[r2SCAN+rVV10] otherwise H-covered Si(001)-2×1, reaction B2H6(g) → BH3* + BH3(g) (dissociative adsorption; one BH3 stays on the Si atom) at the two atoms of one dimer (bare Si and bare Sb), 2.36 nm² cell (remark: not checked against measurements; other bonds change too; the surface rearranged as it relaxed): net reaction energy including product desorption, from separated reactants to separated products = 1.19 eV
[B2GP-PLYP-D3(BJ)//ωB97X-D3(BJ)] electron-induced ion-pair dissociation of gaseous Rh(CO)(NH3) into NH3⁺ and Rh(CO)⁻ (remark: not checked against measurements): thermodynamic threshold (T = 0 K) = 9.90 eV